Calculated properties

When NaCl-type ScP is calculated with DFT (PBEsol), the bulk elastic modulus is 104 GPa. We ran DFT (PBEsol) on Ag2NaInBr4 (P2/m, no. 10) and found that its bulk elastic modulus is 33 GPa. When Sr2SSe (R-3m, no. 166) is calculated with PET-OMAD-S (machine-learned potential), the bulk elastic modulus is 49 GPa. We ran DFT (PBEsol) on SrPdP (P-6m2, no. 187) and found that its bulk elastic modulus is 83 GPa. We ran MACE-MPA-0 (machine-learned potential) on Nb3Mo3PtAl (R3, no. 146) and found that its bulk elastic modulus is 200 GPa. We ran DFT-LDA on H2AsPZrO6 (P3, no. 143) and found that its bulk elastic modulus is 29 GPa. When HgZn4Se4Te (Imm2, no. 44) is calculated with DFT-LDA, the bulk elastic modulus is 65 GPa. When KBiNb2O6 (P4mm, no. 99) is calculated with DFT (PBEsol), the bulk elastic modulus is 154 GPa. When Y3ScS6 (Cm, no. 8) is calculated with PET-OMAD-S+D3(BJ) (machine-learned potential), the bulk elastic modulus is 47 GPa. When BaRh2Si (R-3m) is calculated with MACE-MPA-0 (machine-learned potential), the bulk elastic modulus is 68 GPa. When TiNiSi4 (R-3m) is calculated with DFT-LDA, the bulk elastic modulus is 149 GPa. We ran DFT (PBEsol) on Ca2IrCuN2 (Pmmm, no. 47) and found that its bulk elastic modulus is 116 GPa.